First-principles data

Sr$_{2}$PdLiAs$_{2}$ (space group P-6m2, hexagonal) (+1% uniaxial strain parallel to [010]) was studied in OFR2, where its computed bandgap equals 0.00 eV. Within WC, HfScIr$_{2}$ (space group P4$_{2}$/mmc, tetragonal) (remark: doubtful: it includes the strain energy of another functional's geometry) is found to have an E$_{f}$ of -0.96 eV atom⁻¹. Cu$_{2}$NiSn (space group P4/mmm, tetragonal) was studied in LDA, where its D(E) averaged from about 0.2 eV below to about 0.2 eV above E$_{F}$ equals 0.439 states/eV per atom and its mean carrier speed at the Fermi energy equals 7.101 10⁵ m/s. Within r²SCAN, FeNi$_{5}$Au$_{2}$N$_{2}$ (space group I4/mmm, tetragonal) is found to have a D(E) averaged from about 0.2 eV below to about 0.2 eV above E$_{F}$ of 0.744 states/eV per atom, a degree of spin polarisation around E$_{F}$ of -38.76 % and a maximum local spin moment of 3.067 μ_B.